the (100) tetragonal Al1 N1 Ti1 surface (space group I$\bar{4}$m2, tetragonal) (4.2 Å slab) was studied in HSEsol, where its theoretical bandgap equals 0.00 eV.
Within r2SCAN+D3(BJ)-ATM, a 2D slab of monoclinic Mo2 S5 Se3 Sn2 (space group Cm, monoclinic) (number of layers: 2) is found to have a theoretical bandgap of 0.21 eV.
Within r²SCAN, the (100) orthorhombic Pd4 Sn1 surface (space group Fdd2, orthorhombic) (4.8 Å slab) is found to have a theoretical bandgap of 0.00 eV.
Within HSE, the (100) orthorhombic ordered Mg$_{0.5}$Hg$_{0.5}$Se surface (space group Pna2$_{1}$, orthorhombic) (11.1 Å slab) is found to have a theoretical bandgap of 2.15 eV.
the (311) L12 TiIr$_{3}$ surface (4.6 Å slab) was studied in HSE, where its theoretical bandgap equals 0.00 eV.
monoclinic Be1 S2 Zn1 (space group Cm, monoclinic) was studied in GW (G0W0 from r2SCAN), where its theoretical bandgap equals 4.18 eV.
triclinic ordered In$_{1.5}$Ga$_{0.5}$S$_{3}$ (space group P1, triclinic) was studied in HSE03, where its theoretical bandgap equals 2.04 eV.
Within GGA-PBEsol, LaScPd5PtSi (space group Cm) is found to have a theoretical bandgap of 0.00 eV.
As measured, Se2 Zr1 (P-3m1) has a band gap of 1.2 eV. Within LDA, rhombohedral Se2 Zr1 (space group R$\bar{3}$m, rhombohedral) is found to have a theoretical bandgap of 0.20 eV.
Within r²SCAN, the (110) tetragonal Ni4 Ru1 surface (space group I4/m, tetragonal) (4.0 Å slab) is found to have a theoretical bandgap of 0.00 eV.
Within HSE12+SOC, tetragonal Al2 As1 Bi1 (space group I$\bar{4}$2d, tetragonal) is found to have a theoretical bandgap of 1.26 eV.
the (101) tetragonal Cu2 Mo1 Pt3 surface (space group P4/mmm, tetragonal) (10.7 Å slab) was studied in r2SCAN-L, where its theoretical bandgap equals 0.00 eV.
Within HSE, a film, in (110) orientation, of Nb1 Ti1 (thickness ~14 Å, Ta replacing the outermost Nb atoms) is found to have a theoretical bandgap of 0.00 eV.
triclinic Ag2 Al1 Br6 Cl2 Ga1 (space group P1, triclinic) was studied in HSEsol, where its theoretical bandgap equals 4.33 eV.
Within GGA-PBEsol, rhombohedral Rh1 Ru5 (space group R32, rhombohedral) is found to have a theoretical bandgap of 0.00 eV.
the (001) tetragonal Co4 Sn6 Y1 surface (space group I$\bar{4}$2m, tetragonal) (4.6 Å slab) was studied in HSE, where its theoretical bandgap equals 0.00 eV.